Simulation summary

With DFT-HSE06, we obtain for Cr on Ti's site in anatase TiO2 (space group I41/amd) (in its lowest form at each charge) (remark: an unsure charge correction; the supercell may bias an open shell's anisotropy; not checked against measurements) a (+1/0) charge transition level above the VBM at +1.5% hydrostatic volume change of 1.265 eV, a thermodynamic transition level ε(+1/0) relative to the valence band maximum under +2% biaxial strain in the (001) plane of 1.182 eV and a (+1/0) charge transition level above the VBM at +1% strain under uniaxial stress along [100], most favorable defect orientation of 1.210 eV.
Calculations on the reaction La(CH3)2* + F* → La vacancy + LaF(CH3)2(g) at a top La atom (originally bonded to 9 F) on (0001) facet of LaF3 (lateral cell area of 1.33 nm²) with HSE06-D3(BJ)//r2SCAN+rVV10 (remark: not checked against measurements) yield an E_des of the etch product of 5.59 eV.